Calculated properties

According to ωB97M-V//r2SCAN+rVV10, the etch reaction MgCl2(s) + 2 Hacac(g) → Mg(acac)2(g) + 2 HCl(g) of MgCl2 (bulk) in R-3m (remark: only r2SCAN+rVV10 has a lab check's verdict) has a ΔE_rxn per atom removed (overall reaction) of 1.48 eV.
According to r2SCAN+rVV10, the reaction Hf* + 4 F* + HCl(g) → Hf vacancy + HfF3Cl(g) + HF(g) at a top Hf atom (originally bonded to 6 F) on a-HfF4 (lateral cell area of 1.39 nm²) (remark: this method missed its lab check on which materials etch; one site of one small amorphous model) has a ΔE_rxn per atom removed (overall reaction) of 3.18 eV.
At the rev-vdW-DF2//r2SCAN+rVV10 level, the reaction La* + 3 F* + 2 N2H4(g) → La vacancy + LaF3(N2H4)2(g) at a top La atom (originally bonded to 9 F) on LaF3(0001) (lateral cell area of 1.33 nm²) (remark: not checked against measurements) shows a ΔE_rxn per atom removed (overall reaction) of 3.38 eV.
At the RPBE//r2SCAN+rVV10 level, the reaction Al* + 3 F* + 2 H(Me2amd)(g) → Al vacancy + AlF(Me2amd)2(g) + 2 HF(g) (Me2amd = N,N'-dimethylacetamidinate) at a top Al atom (originally bonded to 5 F) on (01-12) surface of α-AlF3 at its pentacoordinate site (lateral cell area of 1.92 nm²) (remark: r2SCAN+rVV10 missed its lab check on which materials etch) shows a ΔE_rxn per atom removed (overall reaction) of 3.77 eV.
According to HSE06-D3(BJ)//r2SCAN+rVV10, the etch reaction ZrF4(s) + 3 H2(g) → ZrH3F(g) + 3 HF(g) of ZrF4 (bulk) in C2/c (remark: only r2SCAN+rVV10 has a lab check's verdict) has a ΔE_rxn per atom removed (overall reaction) of 8.84 eV.
According to rev-vdW-DF2//r2SCAN+rVV10, the etch reaction NiCl2(s) + pyridine(g) → NiCl2(py)(g) (py = pyridine) of NiCl2 (bulk) in R-3m (remark: only r2SCAN+rVV10 has a lab check's verdict) has a ΔE_rxn per atom removed (overall reaction) of 0.84 eV.
At the rev-vdW-DF2//r2SCAN+rVV10 level, the reaction Al* + 3 F* + 3 HI(g) → Al vacancy + AlI3(g) + 3 HF(g) at a top Al atom (originally bonded to 3 F and 3 O) on fluorinated alpha-Al2O3(0001), 10.2 F/nm² (with surface reconstruction, 1.37 nm² surface cell) (remark: r2SCAN+rVV10 missed its lab check on which materials etch; the starting site has a lower form; the surface has many rebuilt forms, and lower ones may exist) shows a ΔE_rxn per atom removed (overall reaction) of 5.04 eV.
According to ωB97M-V//r2SCAN+rVV10, the reaction Zr* + 4 F* + NH3(g) → Zr vacancy + ZrF4(NH3)(g) at a top Zr atom (originally bonded to 6 F) on beta-ZrF4 (-111) (lateral cell area of 1.80 nm²) (remark: not checked against measurements) has a ΔE_rxn per atom removed (overall reaction) of 1.69 eV.
At the r2SCAN+rVV10 level, the reaction Al* + 3 F* + 3 CH4(g) → Al vacancy + Al(CH3)3(g) + 3 HF(g) at a top Al atom (originally bonded to 4 F and 2 O) on amorphous AlOF (in a rebuilt form of the surface, 1.39 nm² cell) (remark: this method missed its lab check on which materials etch; one site of one small amorphous model) shows a ΔE_rxn per atom removed (overall reaction) of 11.56 eV.
According to ωB97M-V//r2SCAN+rVV10, the reaction Ga* + 3 CH3OH(g) → Ga vacancy holding 3 H + Ga(OCH3)3(g) at a top Ga atom (originally bonded to 3 O) on clean β-Ga2O3(010) (lateral cell area of 1.37 nm²) (remark: r2SCAN+rVV10 missed its lab check on which materials etch; the surface is metastable, as it has a lower form) has a ΔE_rxn per atom removed (overall reaction) of -1.90 eV.
At the r2SCAN+rVV10 level, the etch reaction 1/2 In2O3(s) + 3 HCl(g) + THF(g) → InCl3(THF)(g) + 1.5 H2O(g) of In2O3 (bulk) in Ia-3 (remark: the last uptake includes an O atom's return to its site) shows a ΔE_rxn per atom removed (overall reaction) of -1.26 eV.
At the ωB97M-V//r2SCAN+rVV10 level, the etch reaction YF3(s) + 2 C2H6(g) → YF(C2H5)2(g) + 2 HF(g) of YF3 (bulk) in Pnma (remark: only r2SCAN+rVV10 has a lab check's verdict) shows a ΔE_rxn per atom removed (overall reaction) of 10.25 eV.
At the rev-vdW-DF2//r2SCAN+rVV10 level, the etch reaction InF3(s) + 2 HCl(g) → InFCl2(g) + 2 HF(g) of InF3 (bulk) in R-3c (remark: only r2SCAN+rVV10 has a lab check's verdict) shows a ΔE_rxn per atom removed (overall reaction) of 1.73 eV.
At the r2SCAN+rVV10 level, the reaction Hf* + 4 Cl* + 2 THF(g) → Hf vacancy + HfCl4(THF)2(g) at a top Hf atom (originally bonded to 4 O and 3 Cl) on m-HfO2(-111) chlorinated to 9.2 Cl per nm² (lateral cell area of 1.31 nm²) (remark: not checked against measurements; includes the strain of a crowded layer; may include a rearrangement of the surface) shows a ΔE_rxn per atom removed (overall reaction) of -0.43 eV.
At the ωB97M-V//r2SCAN+rVV10 level, the reaction Ga* + 3 F* + 2 CH4(g) → Ga vacancy + GaF(CH3)2(g) + 2 HF(g) at a top Ga atom (originally bonded to 5 F) on amorphous GaF3 (1.39 nm² cell) (remark: r2SCAN+rVV10 missed its lab check on which materials etch; one site of one small amorphous model) shows a ΔE_rxn per atom removed (overall reaction) of 4.46 eV.
At the rev-vdW-DF2//r2SCAN+rVV10 level, the reaction Zn* + 2 F* + Hdmae(g) → Zn vacancy + ZnF(dmae)(g) + HF(g) (dmae = 2-dimethylaminoethoxide) at a top Zn atom (originally bonded to 4 F and 1 O) on fluorinated ZnO(10-10) in the wurtzite structure, 11.9×10¹⁴ F/cm² (lateral cell area of 1.34 nm²) (remark: r2SCAN+rVV10 missed its lab check on which materials etch; the surface is metastable, as it has a lower form) shows a ΔE_rxn per atom removed (overall reaction) of 1.95 eV.